HSE06 run on dicobalt carbide (Pnnm, No. 58) finished: near-Fermi-level density of states (DOS, window half-width ≈ 0.2 eV) = 0.469 states/eV per atom
r2SCAN run on α-hafnium finished: near-Fermi-level density of states (DOS, window half-width ≈ 0.2 eV) = 0.668 states/eV per atom, average vF = 4.603 10⁵ m/s, orientationally averaged unscreened plasma frequency = 4.291 eV, intraband plasma frequency ωp (E ∥ ab) = 4.229 eV, free-carrier plasma energy in the c direction = 4.413 eV, orientationally averaged ρλ figure of merit = 14.08 10⁻¹⁶ Ω m²
TM run on Hf3C2 (P-3m1, No. 164) finished: near-Fermi-level density of states (DOS, window half-width ≈ 0.2 eV) = 0.498 states/eV per atom
r²SCAN+rVV10 run on AuHfTi (P-3m1, No. 164), lattice fixed to that of TiNbAu finished: near-Fermi-level density of states (DOS, window half-width ≈ 0.2 eV) = 1.106 states/eV per atom
HSE12+SOC run on CaZn2Ga3 (P6/mmm) finished: near-Fermi-level density of states (DOS, window half-width ≈ 0.2 eV) = 0.299 states/eV per atom
N12-SX run on Hf2SiAs3 (P-4m2, No. 115) finished: near-Fermi-level density of states (DOS, window half-width ≈ 0.2 eV) = 0.191 states/eV per atom
r2SCAN run on Cu2Te2S (C2/m, No. 12), +3% equibiaxial strain in (001) finished: near-Fermi-level density of states (DOS, window half-width ≈ 0.2 eV) = 0.445 states/eV per atom, energy difference ΔE with respect to the unstrained lattice = 6.301 meV atom⁻¹, half-trace of the in-plane stress tensor (compression negative) = 1.364 GPa
r²SCAN+rVV10 run on Al2GaIr (Cmcm, No. 63), lattice fixed to that of CoGaAl2 finished: near-Fermi-level density of states (DOS, window half-width ≈ 0.2 eV) = 0.262 states/eV per atom
PBEsol run on PtIr2Ti3 (P4/mmm, No. 123), +1.2% equibiaxial strain in (001) finished: near-Fermi-level density of states (DOS, window half-width ≈ 0.2 eV) = 1.046 states/eV per atom, half-trace of the in-plane stress tensor (compression negative) = 4.052 GPa
HSE06 run on TlLa2Te (Cmcm, No. 63) finished: near-Fermi-level density of states (DOS, window half-width ≈ 0.2 eV) = 0.491 states/eV per atom
r2SCAN run on SrCu2P (I-4m2) finished: near-Fermi-level density of states (DOS, window half-width ≈ 0.2 eV) = 0.466 states/eV per atom, average vF = 4.015 10⁵ m/s, orientationally averaged unscreened plasma frequency = 3.442 eV, intraband plasma frequency ωp (E ∥ ab) = 3.070 eV, free-carrier plasma energy in the c direction = 4.087 eV, orientationally averaged ρλ figure of merit = 18.10 10⁻¹⁶ Ω m²
vdW-DF2 run on Pd5AgV2 (I4/mmm, No. 139) (remark: not the ground state) finished: near-Fermi-level density of states (DOS, window half-width ≈ 0.2 eV) = 1.135 states/eV per atom, near-EF spin polarization = 81.82 %, max. atomic spin moment ms = 1.833 μ_B
LDA run on Ge5C3 (R3m, No. 160) finished: near-Fermi-level density of states (DOS, window half-width ≈ 0.2 eV) = 0.154 states/eV per atom
HSE06 run on Ni2Ru2GeSi (P4mm, No. 99), lattice fixed to that of Pt2Ni2GeSi finished: near-Fermi-level density of states (DOS, window half-width ≈ 0.2 eV) = 0.153 states/eV per atom, near-EF spin polarization = -46.78 %, max. atomic spin moment ms = 1.344 μ_B
r2SCAN run on ZnPd3Ca2 (R-3m, No. 166) finished: near-Fermi-level density of states (DOS, window half-width ≈ 0.2 eV) = 0.296 states/eV per atom, orientationally averaged unscreened plasma frequency = 4.370 eV, intraband plasma frequency ωp (E ∥ ab) = 3.977 eV, free-carrier plasma energy in the c direction = 5.065 eV, orientationally averaged ρλ figure of merit = 18.21 10⁻¹⁶ Ω m², ρλ figure of merit for basal-plane transport = 20.55 10⁻¹⁶ Ω m²
LDA run on Zn2NbTa (P4/mmm, No. 123) finished: near-Fermi-level density of states (DOS, window half-width ≈ 0.2 eV) = 0.444 states/eV per atom
HISS run on Ga2Al3PBi4 (R3m, No. 160) finished: near-Fermi-level density of states (DOS, window half-width ≈ 0.2 eV) = 0.020 states/eV per atom
HSE06 run on Sc2LaSi3 (P4/mmm, No. 123), lattice fixed to that of LaSc2Al3 finished: near-Fermi-level density of states (DOS, window half-width ≈ 0.2 eV) = 0.578 states/eV per atom
PBEsol run on GaPd (P2_13, No. 198) (remark: doubtful) finished: near-Fermi-level density of states (DOS, window half-width ≈ 0.2 eV) = 0.252 states/eV per atom
HSE06 run on WC-type hafnium monosulfide (P-6m2, No. 187) finished: near-Fermi-level density of states (DOS, window half-width ≈ 0.2 eV) = 0.048 states/eV per atom
r²SCAN+SOC run on B1 indium arsenide, -1% equibiaxial strain in (001) finished: near-Fermi-level density of states (DOS, window half-width ≈ 0.2 eV) = 0.527 states/eV per atom, average vF = 7.774 10⁵ m/s, energy difference ΔE with respect to the unstrained lattice = 2.579 meV atom⁻¹, half-trace of the in-plane stress tensor (compression negative) = -1.886 GPa
rVV10 run on SnGe2Se6 (C2/m, No. 12) finished: near-Fermi-level density of states (DOS, window half-width ≈ 0.2 eV) = 0.483 states/eV per atom, GH = 12.79 GPa, isotropic Young's modulus in the Voigt–Reuss–Hill (VRH) scheme = 34.25 GPa, νH = 0.339
LDA+SOC run on AlW2Nb3 (P4/mmm, No. 123), lattice fixed to that of V3W2Al finished: near-Fermi-level density of states (DOS, window half-width ≈ 0.2 eV) = 0.600 states/eV per atom
BEEF-vdW run on TiScP2 (R-3m, No. 166) finished: near-Fermi-level density of states (DOS, window half-width ≈ 0.2 eV) = 0.543 states/eV per atom, average vF = 4.113 10⁵ m/s
PBEsol run on Ag5Pd (Cmmm, No. 65) finished: near-Fermi-level density of states (DOS, window half-width ≈ 0.2 eV) = 0.268 states/eV per atom
PBEsol run on GaInTi4 (C2/m, No. 12) finished: near-Fermi-level density of states (DOS, window half-width ≈ 0.2 eV) = 0.847 states/eV per atom, GH = 58.70 GPa, isotropic Young's modulus in the Voigt–Reuss–Hill (VRH) scheme = 151.6 GPa, νH = 0.291, vL (polycrystal) = 5.670 km s⁻¹, transverse wave speed cT in a polycrystalline solid = 3.076 km s⁻¹
r²SCAN+rVV10 run on Zr2SSeTe2 (P3m1, No. 156), -2% equibiaxial strain in (0001) finished: near-Fermi-level density of states (DOS, window half-width ≈ 0.2 eV) = 0.194 states/eV per atom, energy difference ΔE with respect to the unstrained lattice = 7.926 meV atom⁻¹, half-trace of the in-plane stress tensor (compression negative) = -2.312 GPa
WC run on Cu3Au-type SnNi3 finished: near-Fermi-level density of states (DOS, window half-width ≈ 0.2 eV) = 0.697 states/eV per atom, average vF = 1.468 10⁵ m/s
HSE06 run on BaCu2Al (R-3m), +2.25% uniaxial strain along [0001] finished: near-Fermi-level density of states (DOS, window half-width ≈ 0.2 eV) = 0.443 states/eV per atom, average vF = 6.679 10⁵ m/s, energy difference ΔE with respect to the unstrained lattice = 3.001 meV atom⁻¹, uniaxial normal stress (compression negative) = 1.853 GPa
PBEsol run on Si5C3 (Amm2, No. 38) finished: near-Fermi-level density of states (DOS, window half-width ≈ 0.2 eV) = 0.252 states/eV per atom
PBEsol run on TiWSi (P4/nmm) finished: near-Fermi-level density of states (DOS, window half-width ≈ 0.2 eV) = 0.677 states/eV per atom
HSE06+D3(BJ) run on V2MoS5Te (P3m1) finished: near-Fermi-level density of states (DOS, window half-width ≈ 0.2 eV) = 0.081 states/eV per atom, near-EF spin polarization = 1.87 %, max. atomic spin moment ms = 1.141 μ_B